Simulation summary

Formula & Symmetry & experimental value & Method & Remark & Result \\
\hline
D022 titanium trialuminide & I4/mmm & TiAl3 (phase not stated): band gap = 0 eV (metallic, no gap) & LDA & - & calculated band gap E$_{g}$ 0.0 eV \\
TaNbW5Mo & R3m & - & PBEsol & doubtful & density of states N(E) averaged over approximately E$_{F}$ ± 0.2 eV 0.381 states/eV per atom \\